formula & system & method & remark & atomic s spin population ρ$_{s}$ in the PAW sphere [electrons] & spin-up minus spin-down p occupancy of the atom's PAW sphere [electrons] & d component of the site-projected spin magnetisation (PAW sphere) [electrons] \\
\hline
a-InGaZnO$_{4}$ at a low density of 5.24 g/cm³ & Zn atom (neighbours O at 1.81, 1.83 and 2.02 Å; nearest metal Ga at 3.02 Å; 2.45 Å from the defect) at an O vacancy (charge +1; the missing O was bonded to 1 Ga and 3 Zn; nearest metals Ga at 1.8 Å, Zn at 2.5 Å, Zn at 2.5 Å, Zn at 2.7 Å and Zn at 3.7 Å) & HSE06 on r²SCAN geometries & a learned potential made the glass; this form is never the stable one in HSE06 & 0.000 & 0.005 & 0.008 \\